First-principles data

compound & system & theory & remark & result \\
\hline
regular Si-Si bond with added H and OH near the interface of Si4O5N2 on Si(001) & at a depth of 1.0 Å in the Si from interface 1 & DFT (r2SCAN) & one site in one model; a lower structure may be missing; not checked against measurements & passivation energy with atoms taken from or released to H$_2$ and O$_2$ molecules, E$_F$ at mid-gap of Si (negative exothermic) -3.27 eV; passivation reaction energy (negative if exothermic) from H2O (Fermi level at mid-gap of Si) -0.79 eV \\
regular Si-Si bond with added H and OH near the interface of SiO2 on Si0.75Ge0.25(001) strained to Si & at a depth of 1.6 Å in the Si$_{0.75}$Ge$_{0.25}$ from interface 1 & hybrid DFT (HSE06) & one site in one model; a lower structure may be missing; its depth differs with its charge; not checked against measurements & passivation energy relative to molecular H$_2$ and O$_2$, E$_F$ at Si$_{0.75}$Ge$_{0.25}$ mid-gap, negative when exothermic -2.65 eV; passivation reaction energy (negative if exothermic) from H2O (Fermi level at mid-gap of Si0.75Ge0.25) -0.03 eV \\